Computed values

We ran DFT-r2SCAN on La₂YCu₆ (P6/mmm) and found that its mean Bader basin volume (La) is 22.1 Å³, its mean Bader basin volume (Y) is 16.6 Å³ and its mean Bader basin volume (Cu) is 19.5 Å³.
We ran DFT-r2SCAN on Ti₅Si₃ (I4/mcm) and found that its states at the Fermi level per eV per atom of its element (Ti 3d) is 0.94 and its states at the Fermi level per eV per atom of its element (Si 3p) is 0.11.
When GdAl3 (R-3m) is calculated with DFT-r2SCAN, the states at the Fermi level per eV per atom of its element (Gd 5d) is 0.43, the states at the Fermi level per eV per atom of its element (Gd 4f) is 0.040 and the states at the Fermi level per eV per atom of its element (Al 3p) is 0.21.
We ran r2SCAN+U on Cs₂LiMo₃F₁₂ (R3̄m) and found that its site moments (Mo) is 1.68 μB.